{"formula": "V_N defect in the interface region of Al₂O₃ on Al₀.₂₅Ga₀.₇₅N(0001)", "case": "1.5 Å into the Al0.25Ga0.75N from interface 1, the Ga face, (0001), of Al0.25Ga0.75N against Al2O3, total charge +1, reaction: the N vacancy + H2 → 2 H on its cations", "xc": "HISS", "remark": "one path at one site in one model; the H2 is bound to the site; not checked against measurements", "reverse barrier [eV]": 1.95}
{"formula": "atomic O adsorbed on Si-terminated IrSi(011) (axes b < a < c)", "case": "1.57 nm² surface supercell", "xc": "RPBE//rev-vdW-DF2", "remark": "not checked against measurements; the surface itself rearranges; at best metastable in rev-vdW-DF2; may be far too high, as forms that rebuild the surface were set aside", "mean formation energy per adsorbate (12.7 per nm², against O2(g)) [eV]": -1.94, "mean formation energy per adsorbate (13.3 per nm², against O2(g)) [eV]": -1.92, "mean formation energy per adsorbate (15.3 per nm², against O2(g)) [eV]": -1.47}
{"formula": "monoclinic-phase (001) HfO₂ on top of a-SiO₂", "case": "Hf atom (bonded to 6 O at 2.00 to 2.18 Å; 2.5 Å from the defect's centre; 1.6 Å into the monoclinic HfO2 from the interface) at an O vacancy (charge 0; 0.2 Å into the monoclinic HfO2 from the interface) in a stack", "xc": "PBEsol ΔSCF on HSE06 geometries", "remark": "atoms' shifts narrowly missed their lab check; one small model of the interface; the frozen core made Hf's shifts 21% too large in test molecules", "core-level Hf 4f binding-energy shift (relative to the mean line inside the monoclinic HfO2 without the defect) [eV]": -0.06, "initial-state part of the Hf 4f shift (relative to the mean line inside the monoclinic HfO2 without the defect) [eV]": -0.18, "final-state (screening) part of the Hf 4f shift (relative to the mean line inside the monoclinic HfO2 without the defect) [eV]": 0.12}
{"formula": "reactant complex of the gas-phase ligand exchange Rh(C2H4)2Cp + AlH3 → RhH(C2H4)2 + AlH2Cp", "case": "spin-zero state", "xc": "ωB97M-V//ωB97X-D3(BJ)", "remark": "not checked against measurements", "enthalpy at 298 K relative to the separated reactants [kJ/mol]": -69.9}
{"formula": "the gas-phase dissociation i-C3F7OCH3⁻ (in loosely held pieces) → CH3OC(CF3)2 + F⁻", "case": "parent molecule: heptafluoroisopropyl methyl ether", "xc": "ωB97M-V//ωB97X-D3(BJ)", "remark": "not checked against measurements", "dissociation energy at 0 K [eV]": 2.06}
{"formula": "two CsCl-type RuSi(110) crystals separated by 7 atomic planes of rock-salt TiN(111) with N termination", "case": "stack listed bottom to top, 7:11:7 surface unit cells, maximum strain 2.6%, twist between close-packed rows of successive crystals 17° then 17°", "xc": "DFT (r2SCAN)", "remark": "an idealized interface", "net Bader charge per area of the lower RuSi [e/nm²]": 7.2, "net Bader charge per area of the TiN [e/nm²]": -14.1, "net Bader charge per area of the upper RuSi [e/nm²]": 6.9}
{"formula": "Sc-doped wurtzite GaN with Sc on 41.7% of cation sites", "case": "(0001) thin film under -2% biaxial strain, one quasirandom Ga₂₈Sc₂₀N₄₈ supercell", "xc": "DFT (PBEsol)", "remark": "the same calculation in HSE06 missed its lab check", "calculated band gap (counting any defect levels) [eV]": 2.8}
{"formula": "tetragonal (P42/nmc) HfO2 with Sc on 12.5% of the cation sites and compensating vacancies on 3.12% of the O sites", "case": "clamped to the polar phase's (001) plane at -2% biaxial strain, in its own lowest orientation, one quasi-random Hf28Sc4O62 cell", "xc": "r2SCAN+rVV10", "remark": "the tetragonal cell is distorted, and is tetragonal only on average", "mean Bader charge of Sc [e]": 2.11, "mean Bader charge of Hf [e]": 2.73, "mean Bader charge of O [e]": -1.37}